We ran r²SCAN+rVV10 on a free-standing (100) film of 4 cation layers cut from antipolar orthorhombic (Pbca) Hf0.5Zr0.5O2 (indexed on a 10.0 × 5.2 × 5.1 Å cell, Hf and Zr in alternate planes, bare) (remark: not checked against measurements; it may have no barrier to the lower form; only metastable) and found that its surface formation energy (mean of both faces) is 2.23 J/m2, its relative energy with the bulk monoclinic (P21/c) phase set to zero is 942.3 meV per cation, its energy relative to the most stable structure found for this film is 156 meV per cation and its abs(E_vac(top face) − E_vac(bottom face)) is 0.00 eV.

When an antipolar Pbca HfO2 (001) slab in vacuum (6 cation layers) (ε_∥ = -1.5% (biaxial), both faces clean, (hkl) in the 10.0 × 5.2 × 5.0 Å setting) is calculated with r²SCAN+rVV10 (remark: not checked against measurements; it may have no barrier to the lower form; only metastable), the surface formation energy (mean of both faces, relative to the equally strained crystal) is 2.26 J/m2, the E − E_bulk(monoclinic P21/c, unstrained) is 643.2 meV per cation, the energy relative to the most stable structure found for this film is 41 meV per cation and the abs(E_vac(top face) − E_vac(bottom face)) is 0.00 eV.